First-principles data

With r2SCAN+rVV10, we obtain for the reaction Si-O + H2O → Si-OH + H-O of one molecule with one Si-O bond in organosilicate glass (SiCOH) with one methyl group to each Si (modelled as Si22C22O33H66) (at one 1.62 Å bond picked as typical, with the attacked Si bonded to 3 O and 1 C, and the leaving O to 2 Si at an angle of 168° to the bond) (remark: this method missed its lab check on reaction energies; the glass is a bond-switching model) a free energy of reaction (each gas at 1 bar, 25 °C) of 0.37 eV, a free energy of reaction (each gas at 1 bar, 400 °C) of 0.99 eV and a free energy of reaction (each gas at 1 bar, 900 °C) of 1.78 eV.